DFT results

When ordered Si0.5Ge0.125Sn0.375 (Pmm2) is calculated with GFN1-xTB (tight binding), the elastic Debye temperature is 271.2 K.

We ran r²SCAN on ZrIr2Zn (P4/mmm) and found that its energy of formation is -0.7 eV per atom.

We ran PBEsol on Cs4AuCuAs2 (C2/m) (ε_[100] = -1.5%, uniaxial) and found that its energy relative to the unstrained cell is 0.448 meV/atom and its uniaxial stress, positive in tension is -0.272 GPa.

We ran r²SCAN on Zr2CoSi2 (C2/m) (ε_[100] = -2%, uniaxial) and found that its volume is 16 Å³ per atom.

We ran Tersoff (force field) on ordered Ge0.3Si0.7 (Imm2) (ε_[010] = -0.5%, uniaxial) and found that its lowest optical phonon at the zone centre (negative if imaginary) is 104.5 cm⁻¹.

We ran LDA on InAlO3 (R-3) and found that its energy of formation is -2.7 eV per atom.

We ran r²SCAN on Ge3N4 (I-43d) and found that its energy of formation is -0.1 eV per atom. In the lab, Ge3N4 (phase not stated) shows a formation enthalpy of -15.1 kcal/mol (298 K).

We ran r²SCAN on Hf6Nb2VIn3 (Cmmm) (remark: doubtful) and found that its shear modulus (Hill average) is 48.86 GPa, its Young's modulus (Hill average) is 128.6 GPa, its largest spin moment on one atom is 2.264 μB, its Poisson's ratio (Hill average) is 0.316, its longitudinal speed of sound in a polycrystal is 4.047 km/s and its transverse speed of sound in a polycrystal is 2.100 km/s.

When Pt3Rh (P-6m2) (on the lattice of Pt3Au) is calculated with r²SCAN, the Drude plasma energy (along c) is 5.842 eV, the resistivity times mean free path, ρλ (mean over directions) is 5.620 10⁻¹⁶ Ω m², the resistivity times mean free path, ρλ (in the basal plane) is 4.873 10⁻¹⁶ Ω m² and the resistivity times mean free path, ρλ (along c) is 8.102 10⁻¹⁶ Ω m².

We ran r²SCAN on Sc3VP4 (P3m1) and found that its lowest optical phonon at the zone centre (negative if imaginary) is 120.1 cm⁻¹.

When Zr2ZnGa3 (R-3m) is calculated with r2SCAN+SOC, the density of states within about 0.2 eV of the Fermi level is 0.480 states/eV per atom.

When W2MoCr (Fm-3m) (using the V2MoCr cell parameters) is calculated with LDA, the density of states within about 0.2 eV of the Fermi level is 0.496 states/eV per atom, the mean Fermi velocity is 4.124 10⁵ m/s and the largest spin moment on one atom is 0.000 μB.